Computed values

NiAl₂ in I4/mmm, tetragonal, +0.5% biaxial strain in the (001) plane | GGA-PBEsol | N(E) within ~0.2 eV of E_F: 0.261 states/eV per atom | average electron speed at the Fermi level: 8.033 10⁵ m/s | energy difference ΔE with respect to the unstrained lattice: 0.228 meV atom⁻¹ | average in-plane stress (σ_xx + σ_yy)/2 (tensile > 0): 0.739 GPa
BaCuSnO₄ in I4mm, tetragonal, at 2.5 GPa | GGA-PBEsol (remark: doubtful) | N(E) within ~0.2 eV of E_F: 0.148 states/eV per atom
SrPd in Cmcm, orthorhombic, on the lattice of SrPb | GGA-PBE | N(E) within ~0.2 eV of E_F: 0.545 states/eV per atom | average electron speed at the Fermi level: 4.338 10⁵ m/s
Mn₂Ni₄InGa in R3̄m, rhombohedral | DFT-LDA | N(E) within ~0.2 eV of E_F: 0.671 states/eV per atom | spin polarisation of the electronic states near the Fermi level: -25.90 % | largest local magnetic moment (spin contribution): 3.162 μB
IrCoNiAl in F4̄3m, cubic | PW91 | N(E) within ~0.2 eV of E_F: 0.768 states/eV per atom | average electron speed at the Fermi level: 2.543 10⁵ m/s | spin polarisation of the electronic states near the Fermi level: -58.03 % | largest local magnetic moment (spin contribution): 1.301 μB
CoCu in P-6m2, -1% uniaxial strain along [11-20] | WC | N(E) within ~0.2 eV of E_F: 1.018 states/eV per atom | average electron speed at the Fermi level: 3.109 10⁵ m/s | spin polarisation of the electronic states near the Fermi level: -65.17 % | largest local magnetic moment (spin contribution): 1.573 μB
Cu₂IrGa in Fm3̄m, cubic | GGA-PBEsol | N(E) within ~0.2 eV of E_F: 0.448 states/eV per atom | average electron speed at the Fermi level: 6.812 10⁵ m/s
RuCo₃ in Pm3̄m, cubic | GGA-PBEsol | N(E) within ~0.2 eV of E_F: 1.607 states/eV per atom | average electron speed at the Fermi level: 2.733 10⁵ m/s | spin polarisation of the electronic states near the Fermi level: -4.01 % | largest local magnetic moment (spin contribution): 1.030 μB
PtAuCu2Zn4 in Pmmm | GGA-PBE | N(E) within ~0.2 eV of E_F: 0.278 states/eV per atom
Na₂CuBiF₆ in P4/mmm, tetragonal | GGA-PBE | N(E) within ~0.2 eV of E_F: 0.129 states/eV per atom
Sn in Fm-3m | r²SCAN | N(E) within ~0.2 eV of E_F: 0.505 states/eV per atom | average electron speed at the Fermi level: 15.62 10⁵ m/s
Mn₃ZnN in Pm3̄m, cubic | DFT-LDA | N(E) within ~0.2 eV of E_F: 0.933 states/eV per atom | spin polarisation of the electronic states near the Fermi level: -5.51 % | largest local magnetic moment (spin contribution): 1.017 μB [experiment: ordered moment = 1 μB (cubic, for Mn, 4.2 K, Mn II site)]